First-principles data

formula; space group; system; functional; result
rhombohedral HgAl₄As₄Se; R3m, #160; -; DFT (PBEsol); calculated smallest direct gap 1.009 eV
orthorhombic TiHfWC₃; Imm2, #44; -; hybrid DFT (HSE06); energy of formation -0.67 eV/atom
cubic CoInSb; F4̄3m, #216; -; MACE-MPA-0 (machine-learned potential); bulk modulus 75 GPa
A15 Mo₃Sn; -; -; PBEsol+DMFT; "largest lasting moment of a d shell in the paramagnet 0.074 μB; largest instantaneous moment of a d shell 1.768 μB; mass enhancement of the quasiparticles 1.119"
hexagonal Al₅C₃N; P6₃mc, #186; ε_[112̄0] = +0.5%, uniaxial; r²SCAN+D3(BJ)-ATM; calculated smallest direct gap 1.921 eV
trigonal In₂Ga₂NSb₃; P3m1, #156; +2.4% [112̄0]/[0001] shear strain; PET-MAD-S 1.6 (machine-learned potential); lowest optical phonon at the zone centre (negative if imaginary) 31.74 cm⁻¹
monoclinic Ge₂C₃; C2/m, #12; using the Si₂C₃ cell parameters; GW (G0W0@r²SCAN); calculated band gap 1.13 eV
orthorhombic SrAgAsO₄; Cmcm, #63; -; optB88-vdW; volume 15.7 Å³/atom
VP2; P6/mmm; -; AM05; "density of states within about 0.2 eV of the Fermi level 0.835 states/eV per atom; mean Fermi velocity 4.764 10⁵ m/s"
orthorhombic La₃ZnCdSn₂; Imm2, #44; -; hybrid DFT (HSE06); "density of states within about 0.4 eV of the Fermi level 0.662 states/eV per atom; highest zone-centre vibration of the computed cell 207.4 cm⁻¹"
tetragonal Ta₂Zr₅; I4/mmm, #139; -; DFT (r2SCAN); lowest optical phonon at the zone centre (negative if imaginary) 53.11 cm⁻¹
orthorhombic YCu₃Si₂; Cmmm, #65; -; DFT (r2SCAN); phonon-limited resistivity at 300 K 13.4 μΩ cm